| compound | symmetry | case | experiment | method | electron affinity (EA) [eV] |
|---|---|---|---|---|---|
| Ag3MnSc3S8(01-12) | R-3m, #166 | AgMnScS3 (out of AgMnScS4) termination above S, from the bulk band edges | - | DFT-r2SCAN | 5.1 |
| Cd2GeSiAs4(110) | I-4, #82 | As termination above CdSi, from the bulk band edges | - | DFT-HSE06 | 4.2 |
| Cd5ZnO6(131) | C2/m, #12 | Cd5ZnO6 termination above Cd5ZnO6, from the bulk band edges | - | DFT-r2SCAN | 4.7 |
| Mg2SnGeP4(110) | I-4, #82 | MgGeP2 termination above P, from the bulk band edges | - | DFT-r2SCAN | 3.8 |
| SrCu2O3(001) | Cmmm, #65 | a half-occupied layer of Sr termination above Cu2O3, from the bulk band edges | - | DFT-r2SCAN | 0.9 |
| orthorhombic KNbO3(010) | - | a half-occupied layer of O termination above KNbO, from the bulk band edges | - | DFT-HSE06 | 4.1 |
| Co4SnS8(110) | F-43m, #216 | a half-occupied layer of S termination above Co, a half-occupied layer of S and Co2SnS4, from the bulk band edges | - | DFT-HSE06 | 5.0 |
| K2Ni(SO4)2·6H2O | P21/c | (010) surface, ending in O over H, from the bulk band edges | - | DFT-HSE06 | 1.2 |
| Ce3AlTiS7(10-10) | P6_3, #173 | S termination above S and Ce, from the bulk band edges | - | DFT-r2SCAN | 4.1 |
| CsMgBr3 | P63/mmc | (21-30) surface, ending in half a plane of Br over Br (out of CsBr), Cs (out of CsBr), half a plane of Br and 2 Mg, from the bulk band edges | - | r²SCAN+rVV10 | 1.8 |
| Ca4PtO6 | R-3c | (10-11) surface, ending in Ca over O, from the bulk band edges | - | DFT-HSE06 | 0.8 |
| La2SiO5(010) | P2_1/c, #14 | O termination above La, from the bulk band edges | - | DFT-r2SCAN | 1.1 |
| Sr3Ga3N5 | P-1 | (100) surface, ending in N over 2 Sr, from the bulk band edges | - | DFT-HSE06 | 1.1 |
| CuBSeS(011) | I2_12_12_1, #24 | Cu termination above Se, from the bulk band edges | - | DFT-HSE06 | 2.8 |
| Sn4(C2O4)(PO4)2(010) | P2_1/c, #14 | O (out of CO) termination above Sn, O (out of SnO), O, P, O, Sn (out of SnO), C (out of CO), 4 O, CO, Sn, SnO, O, O, P, P, O, O, SnO, Sn, CO and 4 O, from the bulk band edges | - | DFT-HSE06 | 3.2 |
| AgPdRhO4(001) | Imma, #74 | Ag termination above 2 O, from the bulk band edges | - | DFT-HSE06 | 4.7 |
| CsCu2Br3 | Cmcm | (010) surface, ending in Cs over Br, from the bulk band edges | - | DFT-HSE06 | 2.3 |
| AgGaTeSe(011) | I2_12_12_1, #24 | Se termination above Ga, from the bulk band edges | - | DFT-HSE06 | 4.5 |
| ZnTe | F-43m | (100) surface, ending in half a plane of Zn over Te, from the bulk band edges | ZnTe (cubic, F-43m): electron affinity = 3.5 eV | DFT-HSE06 | 3.1 |
| K2PdS8O26(-111) | P-1, #2 | a half-occupied layer of O termination above O, from the bulk band edges | - | DFT-r2SCAN | 5.6 |
| CrNbF6(001) | I4/mmm, #139 | F termination above CrNbF4, from the bulk band edges | - | DFT-HSE06 | 3.6 |
| La2Te4O11(101) | C2/c, #15 | Te termination above O, from the bulk band edges | - | DFT-HSE06 | 1.6 |
| LaSe2(001) | P2_1/c, #14 | LaSe2 termination above LaSe2, LaSe2, LaSe2 and LaSe, from the bulk band edges | - | r²SCAN+rVV10 | 3.9 |
| Y2S3(001) | Pnma, #62 | Y termination above S, from the bulk band edges | - | DFT-HSE06 | 3.5 |